Computed values

## (110)-oriented tetragonal silicon disulfide surface, 12.0 Å slab
SevenNet-l3i5 (machine-learned potential) results
surface energy per unit area: 0.5 J/m2